Ge4 S3 Se1 in P-1, interstitial Cu atom, alloy with an ordered atomic arrangement by r2SCAN+rVV10 with HSE06 band edges (remark: a lower state may be missing; such peaks were too low in GaN) -> PL band maximum ħω_max for radiative capture of a VBM hole in charge state -1 0.66 eV
HfSiO4 in I41/amd, Be on Hf's site by r2SCAN with HSE06 band edges + a polaron self-interaction correction (remark: such peaks were too low in GaN) -> luminescence peak if a centre of charge -1 captures an electron radiatively 3.94 eV
Al3 In1 P4 in P-43m, interstitial W atom, alloy with an ordered atomic arrangement by r2SCAN with HSE06 band edges (remark: a lower state may be missing; such peaks were too low in GaN) -> PL band maximum ħω_max for radiative capture of a VBM hole in charge state 0 1.14 eV
GaAl7N8 in Cm, interstitial Au, an ordered alloy by r2SCAN with HSE06 band edges (remark: a lower state may be missing; not converged with the cell's size; a charge may not be stable; such peaks were too low in GaN) -> PL band maximum ħω_max for radiative capture of a VBM hole in charge state 0 3.14 eV
Al1 Ga3 P4 in P-43m, Li incorporated on the Ga sublattice, alloy with an ordered atomic arrangement by r2SCAN with HSE06 band edges (remark: such peaks were too low in GaN) -> luminescence peak if a centre of charge -1 captures an electron radiatively 1.36 eV
Mg1 Se4 Zn3 in P-43m, Pd incorporated on the Zn sublattice, alloy with an ordered atomic arrangement by r2SCAN with HSE06 band edges (remark: such peaks were too low in GaN) -> PL band maximum ħω_max for radiative capture of a VBM hole in charge state -1 1.30 eV
Al1 In1 P2 in P-4m2, interstitial Mn atom by r2SCAN with HSE06 band edges (remark: a lower state may be missing; such peaks were too low in GaN) -> PL band maximum ħω_max for radiative capture of a VBM hole in charge state +1 1.29 eV
Zn4SeS3 in P-43m, interstitial Pt, an ordered alloy by r2SCAN with HSE06 band edges (remark: a lower state may be missing; such peaks were too low in GaN) -> luminescence peak if a centre of charge +1 captures an electron radiatively 1.95 eV
Mg1 Se2 Zn1 in P-4m2, Sc incorporated on the Mg sublattice, alloy with an ordered atomic arrangement by r2SCAN+rVV10 with HSE06 band edges + a polaron self-interaction correction (remark: such peaks were too low in GaN; this method missed its lab check on levels) -> PL band maximum ħω_max for radiative capture of a VBM hole in charge state 0 2.17 eV